(0001)-oriented α-quartz (SiO₂) with surface fluorine at an areal density of 9.7 atoms/nm², etch step (*O)SiF3 + FNO(g) → *ONO + SiF4(g) (FNO breaking the last Si-O back bond; once the site has reacted with 1 HF), 1.44 nm² cell | RPBE//r²SCAN+rVV10 (remark: not checked against measurements) | pre-reaction adsorption energy (negative = favorable): 0.09 eV | energy of the separated products relative to the separated reactants: -0.55 eV | energy of reaction from infinitely separated reactants to surface-bound products prior to desorption: 0.10 eV | E_des of the gaseous product: -0.65 eV
Si(111) surface with H termination, reaction SiH4(g) + H* → SiH3* + H2(g) (exchange with a surface group; the molecule's Si atom gives one of its own H atoms to the leaving group, and takes the surface's) at a surface Si atom, 1.15 nm² cell | rev-vdW-DF2//r²SCAN+rVV10 (remark: not checked against measurements) | adsorption energy prior to reaction, negative for binding: -0.14 eV | overall reaction energy, from separated reactants to separated products: -0.22 eV | E_rxn with the gaseous product still adsorbed, relative to the separated reactants: -0.27 eV | ΔE_des of the gaseous product: 0.04 eV